Simulation summary

At the r²SCAN level, Mg2AgN (Cmcm) shows a density of 4.76 g/cm³.

At the r²SCAN level, PdGa6Al (No. 12) shows a density of 6.51 g/cm³.

At the r²SCAN level, Pt2Ge (No. 129) shows a density of 16.1 g/cm³.

At the r²SCAN level, Ba2CuAlF9 (P21) shows a density of 4.91 g/cm³.

According to r²SCAN, CsAsBrF3 (No. 2) has a density of 3.90 g/cm³.

At the r2SCAN+U level, ZrGeMoO6 (P42nm) shows a density of 5.85 g/cm³.

At the r²SCAN level, La3Ni4Sb4 (No. 71) shows a density of 7.68 g/cm³.

According to r²SCAN, VRu4Ge3 (No. 139) has a density of 10.3 g/cm³.